Computed values

transition-state theory on rev-vdW-DF2//r2SCAN+rVV10 run on amorphous SiO2 with 4.1 OH per 100 Å² of surface, tetrakis(dimethylamido)hafnium adsorbed on a full inhibitor layer of bis(dimethylamino)dimethylsilane (bound by SiMe2(NMe2)2 + H* → SiC4H12N* + C2H7N; 2.1 per nm²), A = 1.45 nm² per cell (remark: not checked against measurements; one patch of a glass that a learned potential made; the slab has a lower form; with estimated vibrations) finished: log10 of the molecular desorption rate constant in s⁻¹ at 150 °C = 12.9